The v_Br⁰ defect in tetragonal Rb2SeF4Br2 (I4/mmm, No. 139) (36 atoms per supercell) was studied in PBE0 (remark: doubtful), where its calculated largest spacing between adjacent energy levels near the Fermi level equals 2.592 eV. Within HSE06, orthorhombic Mg2TaN3(100) (Cmc21, No. 36) (thickness t = 15.2 Å) is found to have an average nearest-neighbor distance ⟨dNN⟩ of 1.959 Å, a z_max − z_min of the slab's atomic positions of 13.23 Å and a minimum interatomic distance of 1.878 Å. The v_Sr⁰ defect (12-fold site) in tetragonal BaSr2Zn (P4mm, No. 99) (32 atoms per supercell) was studied in r2SCAN+SOC, where its near-Fermi-level density of states (DOS, window half-width ≈ 0.4 eV) equals 1.046 states/eV per atom. tetragonal AgCuAl2Se4 (I-42m, No. 121) was studied in r2SCAN, where its lattice parameter a equals 5.595 Å and its unit-cell parameter c equals 11.77 Å. A neutral O interstitial in YSc3Al4N8 (Cm) (48-atom cell) was studied in optPBE-vdW, where its calculated largest spacing between adjacent energy levels near the Fermi level equals 1.353 eV and its calculated HOMO-LUMO energy gap ΔEHL equals 1.353 eV. triclinic Ni8SnAs2(001) (P-1, No. 2) (thickness t = 12.0 Å) was studied in HSE06 (remark: doubtful: it includes the strain energy of another functional's geometry), where its surface energy σ equals 1.68 J m-2. Within PBEsol, orthorhombic Sc3NiZn2(100) (Cmmm, No. 65) (thickness t = 11.6 Å) is found to have a near-Fermi-level density of states (DOS, window half-width ≈ 0.2 eV) of 0.825 states/eV per atom. monoclinic Sn2PtS4Se2 (Cm, No. 8) was studied in RPA@r2SCAN, where its formation energy per atom equals -0.51 eV/atom. Within HISS, the (10-11) surface of SrMn2F6 (P-31m) (7.0 Å film) is found to have a calculated bandgap of 5.51 eV. Within r2SCAN, the Fe_Ge defect in A15 niobium-germanium (Pm-3n, No. 223) (sublattice concentration 1/8) is found to have a lattice parameter a of 5.134 Å, a mean dopant–neighbour distance over the 12 closest atoms of 2.848 Å and a volume change per atom of -0.726 %. Within HSE06, the W_Nb defect in orthorhombic La3NbO7 (C2221, No. 20) (sublattice concentration 1/4) is found to have a ΔE_sub of 3.03 eV. orthorhombic Ca2Sr6NiPd (Amm2, No. 38) was studied in PBEsol, where its bulk modulus B0 equals 18 GPa. Within MACE-MPA-0+D3(BJ) (machine-learned potential), the Se_Al⁰ defect in rhombohedral silver aluminium selenide (R-3m, No. 166) (28-atom cell, μi = μi(pure element)) is found to have an E_f of 3.14 eV. Within HSE06, tetragonal Zr2Co2Al(100) (P4/mbm, No. 127) (thickness t = 6.9 Å) (remark: doubtful: it includes the strain energy of another functional's geometry) is found to have a surface energy σ of 2.07 J m-2. O substituting for F (next to 1 Ca and 2 V) in CaVF4 (I41md) (1 in 16) was studied in PBEsol (remark: doubtful), where its calculated largest spacing between adjacent energy levels near the Fermi level equals 0.583 eV. The Te_Se defect in rhombohedral Sc5SeS4 (R-3m, No. 166) (sublattice concentration 1/4) was studied in HSE06, where its near-Fermi-level density of states (DOS, window half-width ≈ 0.4 eV) equals 0.429 states/eV per atom. Within LDA, orthorhombic PbBrI (Pnma, No. 62) (remark: doubtful: it includes the strain energy of another functional's geometry) is found to have a formation energy per atom of -1.04 eV/atom. Within r2SCAN+rVV10, cubic Rb2MnI6(111) (Fm-3m, No. 225) (thickness t = 12.8 Å) is found to have a surface energy σ of 0.16 J m-2. Within r2SCAN, tetragonal TiNb3C2N2(100) (I4/mmm, No. 139) (thickness t = 10.9 Å) is found to have a near-Fermi-level density of states (DOS, window half-width ≈ 0.2 eV) of 0.390 states/eV per atom. Within r2SCAN+SOC, the v_Sr⁰ defect in cubic BaSrMg4 (F-43m, No. 216) (24-atom cell, μi = μi(pure element)) (remark: doubtful) is found to have an E_f of 1.68 eV. rhombohedral BaMoF6 (R-3m, No. 166) was studied in HSE06, where its highest spin magnetic moment among all atomic sites equals 1.735 μB. Within rev-vdW-DF2, the Sb_Sn defect (site 1 of 3) in monoclinic Sn5Te6 (C2/m, No. 12) (sublattice concentration 1/15) is found to have a near-Fermi-level density of states (DOS, window half-width ≈ 0.4 eV) of 0.488 states/eV per atom. Within r2SCAN, the (10-10) surface of Sr2RhGa6 (P-3m1) (20.8 Å film) (remark: doubtful: it includes the strain energy of another functional's geometry) is found to have a surface energy σ of 0.54 J m-2. monoclinic HfAu4Hg (C2/m, No. 12) was studied in vdW-DF-cx (remark: doubtful: it includes the strain energy of another functional's geometry), where its formation energy per atom equals -0.30 eV/atom.